Within DFT-PBEsol, tetragonal Co3Si in I4/mmm is found to have a lattice constant a of 3.525 Å and a lattice constant c of 6.610 Å. Within DFT-r2SCAN, Si replacing Zn in zinc-blende ZnTe (1 in 16) is found to have a lattice constant a of 6.149 Å, a mean distance from the doped site to its 4 nearest neighbours of 2.833 Å and a change in volume per atom of 1.731 %.